Computed values

DFT (PBEsol) predicts that diffusion of the interstitial O along the coincidence interface of RuAl(110) with Si-terminated 3C-SiC(111) (matched at 13:20 surface cells, rotated by 16.1°, SiC strained by 0.8% and -1.3%) (remark: the same calculation in r2SCAN missed its lab check; an idealized interface) has a segregation energy from the same defect in bulk RuAl (negative if bound) of -2.41 eV.